Simulation summary

Q: What does DD-RSH-CAM with spin-orbit coupling give for Hg2SiTe4 [I-4, no. 82]?
A: The calculated band gap is 1.07 eV.

Q: What does DFT (r2SCAN) give for the CdAlSbTe(01-18) surface [R3m, no. 160]?
A: The surface energy is 0.43 J/m2.

Q: What does G0W0 from r2SCAN give for Sc5SiSe4 [I4/m, no. 87] (start: r²SCAN)?
A: The quasiparticle weight Z at the Fermi level by G0W0 from r2SCAN is 0.65, the narrowing of the bands at the Fermi level by G0W0 from r2SCAN is -4 % and the occupied bandwidth by G0W0 from r2SCAN is 2.70 eV.

Q: What does Meep, on r2SCAN+rVV10 with the gap of HSE06 give for Pb3GeO5 [P21]?
A: The wire-grid extinction ratio at 193 nm is 36.0 dB and the wire-grid transmittance at 193 nm is 27 %.